formula	method	remark	barrier to palladium migration by an interstitial or interstitialcy mechanism along [4-510] [eV]
Pd diffusion along the Σ7 (21-30)[0001] symmetric tilt grain boundary in hcp Ru	DFT-PBEsol	the same calculation in r2SCAN missed its lab check; may depend on the cell's width	3.79